V3ReS6Se2 (P3m1, No. 156), on the lattice of Mo3ReS6Se2 by vdW-DF-cx => DOS within ~0.4 eV of E_F 0.655 states/eV per atom, spin polarization around the Fermi energy -5.22 %, highest spin magnetic moment among all atomic sites 0.692 Bohr magnetons
BaSrIrO4 (I4mm), +4.5% shear strain between [100] and [001] by PET-OMAD-S (machine-learned potential) => E_strain 4.430 meV per atom, stress in shear 2.212 GPa
HfSnO4 (P21/m, No. 11) by PBEsol => lattice constant a 5.437 angstrom, cell length b 3.445 angstrom, c 7.529 angstrom, density ρ 8.673 g cm⁻³, mean NN distance 2.038 angstrom, ∠(a, c) of the conventional cell 101.2 degrees
Ba2ZrTiO6 (Pmm2, No. 25), +1.5% uniaxial strain along [001], other dimensions held by r²SCAN => E_strain 1.767 meV per atom, longitudinal stress in uniaxial tension (+) or compression (−) 3.043 GPa
PdCoOS (R3m, No. 160) by SevenNet-l3i5 (machine-learned potential) => cell volume per atom 13.2 Å3/atom
FeNiP (P-62m, No. 189) by PBE => net spin moment 0.43 μ_B/atom
Rb3TiF7 (P4/mbm, No. 127), -0.5% uniaxial strain along [100] by PET-OMAD-S (machine-learned potential) => E_strain 0.023 meV per atom, longitudinal stress in uniaxial tension (+) or compression (−) -0.083 GPa
MnCoAs4 (P2/m), +1% biaxial strain in the (001) plane by PBEsol => lattice constant a 5.322 angstrom, cell length b 2.896 angstrom, c 5.934 angstrom, density ρ 7.510 g cm⁻³, mean NN distance 2.360 angstrom, min. As–1NN distance 2.359 angstrom
Ti3VO6 (R3, No. 146), +2.25% uniaxial strain along [11-20] by MACE-MPA-0 (machine-learned potential) => E_strain 2.414 meV per atom, longitudinal stress in uniaxial tension (+) or compression (−) 3.303 GPa
NiCu5 (C2/m, No. 12), -2.25% biaxial strain in the (001) plane by PBE => DOS within ~0.2 eV of E_F 0.400 states/eV per atom
MnNi3 (Pm-3m, No. 221), on the lattice of MnPt3 by RPBE => net spin moment 1.40 μ_B/atom [experimental value: unstrained MnNi3 (Cu3Au type (L1_2), Pm-3m): saturation moment per atom 1.02 μB]
Ta2Nb3N5 (R-3m, No. 166), at 10 GPa by r²SCAN => lattice constant a 3.090 angstrom, c 37.83 angstrom, density ρ 11.32 g cm⁻³, mean NN distance 2.172 angstrom, min. N–1NN distance 2.149 angstrom, largest N–ligand distance in the first coordination shell 2.217 angstrom